formula; case; functional; remark; result
(101) surface of α-cristobalite SiO2 with 4.9 Q³ silanols per nm²; "reaction O-AlCl2* + N2H4 → O-AlCl(NHNH2)* + HCl (co-reactant's ligand exchange; following O-H* + AlCl3 → O-AlCl2* + HCl; the grafted Al is bonded to one O and one OH of the surface), 1.63 nm² cell"; r2SCAN+rVV10; -; length of the new Al-N bond in the product 1.81 Å
a free-standing (-111) film of 6 cation layers cut from monoclinic (P21/c) HfO2; bare, doped with 2 N for O and 1 O vacancy per 44 Å² cell, dopants in the outermost cation layer; r2SCAN+rVV10; not checked against measurements; "mean change on doping in the bond vectors of cation layer 1 (counted from the face near the dopants) 0.39 Å; mean change on doping in the bond vectors of cation layer 2 (counted from the face near the dopants) 0.06 Å; mean change on doping in the bond vectors of cation layer 3 (counted from the face near the dopants) 0.01 Å; mean change on doping in the bond vectors of cation layer 4 (counted from the face near the dopants) 0.01 Å; mean change on doping in the bond vectors of cation layer 5 (counted from the face near the dopants) 0.00 Å; mean change on doping in the bond vectors of cation layer 6 (counted from the face near the dopants) 0.00 Å"